Computed values

When the Ca-La-Zn compound Ca$_{2}$LaZn$_{4}$ [Immm] is calculated with r2SCAN meta-GGA, the formation energy is -0.30 eV/atom.
When TbCuAl [P-62m] is calculated with r2SCAN meta-GGA, the plasma frequency is 3.53 eV, the rms Fermi velocity is 3.69 ×10⁵ m/s, the resistivity times mean free path is 16.2 ×10⁻¹⁶ Ω m², the lowest plasma frequency is 3.13 eV, the highest plasma frequency is 4.20 eV and the resistivity times mean free path along best axis is 12.0 ×10⁻¹⁶ Ω m².
We ran r2SCAN meta-GGA on the Ba-Zn-Ga compound BaZn$_{3}$Ga$_{2}$ [C2/m] and found that its mean interband ε2 from 800 to 2500 nm is 37.
We ran r2SCAN+U shifted to the HSE06 gap on K2BaFeO4 [I-4] and found that its refractive index at long wavelengths is 1.86, its electronic permittivity is 3.47, its refractive index at 589 nm is 1.94, its birefringence at long wavelengths is 0.214, its birefringence at 589 nm is 0.265 and its Abbe number is 13.
When C$_{13}$H$_{10}$Ag$_{3}$As$_{2}$NO$_{5}$ [P-1] is calculated with HSE06 hybrid DFT, the calculated band gap is 3.53 eV.
We ran r2SCAN meta-GGA on LaRhS (lanthanum rhodium sulfide) [P-6m2] and found that its states at the Fermi level per eV per atom of its element (La 5d) is 0.095, its states at the Fermi level per eV per atom of its element (La 4f) is 0.029, its states at the Fermi level per eV per atom of its element (Rh 4d) is 0.067 and its states at the Fermi level per eV per atom of its element (S 3p) is 0.052.
When NaCaCuF6 [P-31c] is calculated with r2SCAN meta-GGA, the field gradient Vzz (Na) is 0.41 ×10²¹ V/m², the field gradient's asymmetry (Na) is 0.00, the quadrupole coupling size (Na) is 1.03 MHz, the highest NQR line (Na) is 0.513 MHz, the field gradient Vzz (Ca) is 3.44 ×10²¹ V/m² and the field gradient's asymmetry (Ca) is 0.00.
We ran r2SCAN with spin–orbit coupling on cesium hexafluoroosmate(V) (CsOsF$_{6}$) [R-3m] and found that its magnetic anisotropy constant is -4.47 MJ/m³ and its magnetic anisotropy energy is -4.2 meV per magnetic atom.
When BaCaLa2Rh [P4/mmm] is calculated with r2SCAN meta-GGA, the permittivity at 633 nm (ε1) is -1.5 and the permittivity at 633 nm (ε2) is 15.
When Mg3Rh5Si2 [P4/mbm] is calculated with r2SCAN meta-GGA, the unscreened plasma energy of free electrons is 3.19 eV, the least unscreened plasma energy over polarisations is 2.51 eV, the lowest plasmon is 19.28 eV, the plasmonic quality −ε1/ε2 at 633 nm is 0.22, the sunlight absorbed by an opaque piece is 42 % and the daylight through a 10 nm film is 31 %.
We ran r2SCAN meta-GGA on La3Pt8Ga3 [C2/m] and found that its electrons per atom (filled shells, Ga 4s) is 1.2, its band centre from the Fermi level (filled shells, Ga 4s) is -7.12 eV, its electrons per atom (filled shells, Ga 4p) is 2.1 and its band centre from the Fermi level (filled shells, Ga 4p) is -3.72 eV.
We ran r2SCAN meta-GGA on MgIr$_{2}$Si (magnesium iridium silicide) [Fm-3m] and found that its reflectance (450 nm) is 43 %, its reflectance (550 nm) is 44 %, its reflectance (633 nm) is 47 % and its reflectance (650 nm) is 48 %.
When the Co-Rh-Pt compound Co$_{2}$RhPt$_{9}$ [P4/mmm] is calculated with r2SCAN meta-GGA, the volume is 14.7 Å³/atom.
We ran r2SCAN meta-GGA on the Li-Ca-Ga compound LiCaGa$_{4}$ [P-6m2] and found that its interband ε2 (3 eV) is 25 and its interband ε2 (5 eV) is 6.0.
When Cu$_{6}$AlSi (copper aluminum silicide) [P4/mmm] is calculated with r2SCAN meta-GGA, the states at the Fermi level is 0.27 per eV per atom.
When C$_{10}$H$_{13}$NO [P1] is calculated with r2SCAN with spin–orbit coupling, the valence spin splitting is 0.00 meV and the conduction spin splitting is 0.00 meV.
When KNiPaS$_{3}$ (potassium nickel protactinium sulfide) [Cmcm] is calculated with r2SCAN meta-GGA, the electrons per atom (filled shells, K 3p) is 6.0, the band centre from the valence band top (filled shells, K 3p) is -14.45 eV, the electrons per atom (filled shells, Ni 3d) is 8.8, the band centre from the valence band top (filled shells, Ni 3d) is -1.24 eV, the electrons per atom (filled shells, Pa 6d) is 2.9 and the electrons per atom (filled shells, Pa 5f) is 1.7.
When Ce$_{2}$NpTaN$_{6}$ (cerium neptunium tantalum nitride) [P2$_{1}$/c] is calculated with r2SCAN meta-GGA, the electrons per atom (filled shells, Np 5f) is 3.7, the band centre from the Fermi level (filled shells, Np 5f) is -2.10 eV, the electrons per atom (filled shells, Ta 5d) is 2.5, the band centre from the Fermi level (filled shells, Ta 5d) is -4.31 eV, the electrons per atom (filled shells, N 2p) is 3.8 and the band centre from the Fermi level (filled shells, N 2p) is -3.22 eV.
We ran r2SCAN meta-GGA on KTa$_{3}$O$_{6}$(TeO$_{3}$)$_{2}$ [Pbcm] and found that its electron mass (along c) is 0.65 m_e, its electron mass (along a) is 4.9 m_e and its electron mass (along b) is 6.3 m_e.
We ran r2SCAN meta-GGA on Cd(HF)(AsF6)2 [P21/c] and found that its electron effective mass is 0.74 m_e.
When RbIn$_{2}$TaCl$_{8}$ (rubidium indium tantalum chloride) [P2/m] is calculated with r2SCAN+rVV10 shifted to the HSE06 gap, the refractive index at 589 nm (at 45° from c) is 2.16, the refractive index at 589 nm (at 26° from a) is 1.98 and the refractive index at 589 nm (along b) is 3.25.
We ran r2SCAN+rVV10 on LiSn(NH$_{2}$)$_{3}$ [P2$_{1}$/c] and found that its bulk over shear modulus is 2.16, its longitudinal sound speed is 2.95 km/s, its transverse sound speed is 1.58 km/s, its mean sound speed is 1.76 km/s, its Debye temperature is 240 K and its minimum lattice thermal conductivity is 0.71 W/(m K).
We ran r2SCAN+rVV10 shifted to the HSE06 gap on Sr$_{2}$GeSe$_{4}$ [Ama2] and found that its calculated onset above band gap is 0.66 eV, its onset of direct absorption at 10 per μm is 3.52 eV, its direct absorption at 589 nm is 0.00 per μm and its efficiency of an ideal solar cell 0.5 μm thick by direct absorption is 2.0 %.
When Zn$_{3}$Co$_{2}$Al$_{4}$O$_{12}$ (zinc cobalt aluminum oxide) [C2/m] is calculated with r2SCAN+U shifted to the HSE06 gap, the onset of direct absorption at 1 per μm is 4.60 eV, the calculated onset above band gap is 0.19 eV, the onset of direct absorption at 10 per μm is 4.97 eV, the direct absorption at 589 nm is 0.00 per μm and the efficiency of an ideal solar cell 0.5 μm thick by direct absorption is 0.0 %.